Simulation summary

crystal & case & theory & remark & mean anion shift relative to the cation sublattice [Å] & effective charge per anion over the polarization reversal path [e] \\
\hline
ZrO$_2$ (Pca2₁) doped with Ti at 12.5% of the cation sublattice & (001) thin film, in-plane biaxial strain +2%, one Zr$_{28}$Ti$_4$O$_{64}$ quasirandom supercell, homogeneous ferroelectric switching along the Pbcm path in which O²⁻ penetrates the cation planes & r2SCAN+rVV10 & - & 0.867 & -2.07 \\
Be-substituted polar orthorhombic ZrO$_2$ with Be on 3.12% of cation sites and 1.56% of the O sites vacant to compensate it & (001)-oriented film at -2% epitaxial strain, biaxial, one Zr$_{31}$BeO$_{63}$ special quasirandom structure, uniform switching in which polar layers become spacers and vice versa & r2SCAN+rVV10 & - & 0.523 & -2.09 \\
ZrO$_2$ in space group Pca2₁ (No. 29) & (011) film, -3% biaxial strain, homogeneous switching via the tetragonal phase & r2SCAN+rVV10 & - & 0.609 & -2.01 \\
Nd-substituted polar orthorhombic ZrO$_2$ with Nd on 6.25% of cation sites and 1.56% of the O sites vacant to compensate it & (001)-oriented film at -2% epitaxial strain, biaxial, one Zr$_{30}$Nd$_2$O$_{63}$ special quasirandom structure, uniform switching in which polar layers become spacers and vice versa & r2SCAN+rVV10 & - & 0.545 & -2.05 \\
Ge- and Ti-codoped o-ZrO$_2$ (Pca2₁), Ge at 6.25% and Ti at 6.25% of the cation sublattice & zero stress, one Zr$_{28}$Ge$_2$Ti$_2$O$_{64}$ SQS supercell, coherent switching, oxygen moving across the cation planes, Pbcm pathway & r2SCAN+rVV10 & the polar phase is strongly distorted & 0.909 & -2.03 \\
HfO$_2$ (Pca2₁) doped with Ti at 6.25% of the cation sublattice & (001) thin film, in-plane biaxial strain +1%, one Hf$_{30}$Ti$_2$O$_{64}$ quasirandom supercell, homogeneous ferroelectric switching along the Pbcm path in which O²⁻ penetrates the cation planes & r2SCAN+rVV10 & - & 0.716 & -2.07 \\
Na and Al co-doped wurtzite ZnO (25% and 25% of cation sites, respectively) & zero stress, single Zn$_{24}$Na$_{12}$Al$_{12}$O$_{48}$ SQS, homogeneous polarization switching via the nonpolar h-BN-like phase & r2SCAN+rVV10 & - & 1.172 & -2.01 \\
wurtzite AlN with Mg on 25% of the cation sites and Zr on 25% of the cation sites, with the dopants confined to every second basal plane & stress-free, Al24Mg12Zr12N48 cell, uniform polarization reversal through the layered hexagonal structure & r2SCAN+rVV10 & - & 1.152 & -2.94 \\
wurtzite AlN with In on 4.17% of the cation sites and Gd on 4.17% of the cation sites & stress-free, one quasi-random Al44In2Gd2N48 cell, uniform polarization reversal through the layered hexagonal structure & r2SCAN+rVV10 & - & 1.184 & -2.97 \\
La–Sc co-doped polar o-phase ZrO$_2$ (Pca2_1) with La on 3.12% and Sc on 3.12% of cation sites, compensated by vacancies on 1.56% of O sites & zero stress, one Zr$_{30}$LaScO$_{63}$ SQS supercell, coherent switching path through the t-phase & r2SCAN+rVV10 & - & 0.529 & -1.97 \\
polar orthorhombic (Pca21) Hf0.5Zr0.5O2 with Se on 3.12% of the anion sites & stress-free, one quasi-random Hf16Zr16O62Se2 cell, uniform polarization reversal with the polar and spacer layers swapping roles & r2SCAN+rVV10 & - & 0.638 & -1.95 \\
wurtzite AlN with Mg on 25% of the cation sites and Hf on 25% of the cation sites, with the dopants filling whole columns along c & stress-free, Al24Mg12Hf12N48 cell, uniform polarization reversal through the layered hexagonal structure & r2SCAN+rVV10 & - & 0.926 & -2.96 \\
polar orthorhombic (Pca21) HfO2 with Cr on 12.5% of the cation sites and compensating vacancies on 3.12% of the O sites & stress-free, one quasi-random Hf28Cr4O62 cell, uniform polarization reversal through the tetragonal structure & r2SCAN+rVV10 & the tetragonal structure is distorted & 0.446 & -1.92 \\
Nd-substituted polar orthorhombic HfO$_2$ with Nd on 6.25% of cation sites and 1.56% of the O sites vacant to compensate it & (111) thin film, in-plane biaxial strain -2%, one Hf$_{30}$Nd$_2$O$_{63}$ quasirandom supercell, homogeneous ferroelectric switching along the Pbcm path in which O²⁻ penetrates the cation planes & r2SCAN+rVV10 & - & 0.672 & -2.04 \\
Mg and Hf co-doped wurtzite AlN (16.7% and 16.7% of cation sites, respectively) & (0001) epitaxial film, biaxial strain of -3%, alloy modelled by one Al$_{32}$Mg$_8$Hf$_8$N$_{48}$ SQS, spatially uniform P reversal passing through hexagonal BN-like layers & r2SCAN+rVV10 & - & 1.269 & -2.91 \\
Ca- and Nb-codoped o-HfO$_2$ (Pca2₁), Ca at 3.12% and Nb at 6.25% of the cation sublattice & stress-free, one SQS (Hf$_{29}$Nb$_2$CaO$_{64}$), homogeneous switching, polar layers become spacers and spacers become polar & r2SCAN+rVV10 & - & 0.575 & -1.96 \\
wurtzite Al$_{0.75}$Sc$_{0.25}$N doped with Hf (6.25% of cation sites), charge-compensated by cation vacancies (2.08% of cation sites) & (0001) epitaxial film, biaxial strain of +1%, alloy modelled by one Al$_{32}$Sc$_{12}$Hf$_3$N$_{48}$ SQS, spatially uniform P reversal passing through hexagonal BN-like layers & r2SCAN+rVV10 & - & 0.889 & -3.06 \\
Sr and Hf co-doped wurtzite GaN (4.17% and 4.17% of cation sites, respectively) & zero stress, single Ga$_{44}$Sr$_2$Hf$_2$N$_{48}$ SQS, homogeneous polarization switching via the nonpolar h-BN-like phase & r2SCAN+rVV10 & - & 1.268 & -2.98 \\